Simulation summary

compound & space group & system & theory & remark & CBM effective mass [m_0] & lab value \\
\hline
Ga$_{3}$AlO$_{6}$ & #8 & - & LDA & - & 0.27 & - \\
BaAl$_{2}$ZrO$_{6}$ & #155 & - & RPBE & - & 0.91 & - \\
CsGeClI$_{2}$ & #47 & - & PBE & - & 0.78 & - \\
BAl$_{2}$P$_{2}$As & #44 & - & PBE & doubtful & 0.33 & - \\
Pb$_{3}$SnTi$_{2}$O$_{9}$ & #8 & -0.5% uniaxial strain parallel to [010] & LDA+U & doubtful: the cell may not be fully relaxed & 1.32 & - \\
TiNiP$_{2}$S$_{6}$ & #5 & - & vdW-DF-cx & doubtful: the gap is so narrow that the bands may be inverted & 1.20 & - \\
Si$_{8}$CGe$_{7}$ & #5 & - & r2SCAN & - & 0.28 & - \\
Ga2SeS & - & sheet, -0.5% biaxial strain in its plane & LDA & - & 0.45 & - \\
HfWO$_{5}$ & #31 & - & PBE & - & 0.68 & - \\
PbTeO3 & P21/m & +2% uniaxial strain along [010], other dimensions held & r2SCAN & - & 1.46 & - \\
Ba$_{2}$ZrTiO$_{6}$ & #123 & under 4 GPa & r2SCAN & doubtful & 0.72 & - \\
Ga7P6As & R3m & - & LDA & - & 0.31 & - \\
ZnSnO$_{2}$ & #99 & - & LDA & - & 0.46 & - \\
In3Al3PAs5 & Cm & -1.5% uniaxial strain along [001] & PBEsol & - & 0.06 & - \\
ZrGeO$_{4}$ & #13 & - & r2SCAN+D3(BJ)-ATM & - & 1.44 & - \\
W2SSe3 & P3m1 & -1% uniaxial strain along [1-100] & vdW-DF-C09 & doubtful & 0.48 & - \\
Cs$_{2}$TaNbO$_{6}$ & #123 & - & PBE & doubtful & 0.41 & - \\
Sc$_{2}$In$_{2}$AlN$_{5}$ & #44 & - & LDA & - & 0.36 & - \\
GeBi$_{4}$Te$_{7}$ & #164 & (0001) plane strained biaxially by +3%, remaining dimensions unchanged & vdW-DF-cx & - & 0.13 & GeBi4Te7 (P-3m1): electron mass 0.27 m_e (conductivity mass, strongly degenerate n-type, reflectivity) \\
Ag$_{2}$SnCl$_{6}$ & #225 & - & PBEsol & - & 0.45 & - \\
HfSnS$_{4}$ & #156 & - & r2SCAN+rVV10 & - & 0.56 & - \\
AlBN$_{2}$ & #38 & - & rev-vdW-DF2 & - & 0.44 & - \\
HfZrS3Se & P3m1 & - & PBE & - & 0.50 & - \\
CSiO$_{4}$ & #216 & - & PBEsol & - & 0.65 & - \\